Simulation summary

Q: What does LAK give for Ga3AlCa4O10 (Fmm2) (remark: doubtful: it includes the strain energy of another functional's geometry)?
A: The energy of mixing from Ca2Al2O5 and Ca2Ga2O5 in the Fmmm structure is 3.954 meV/atom.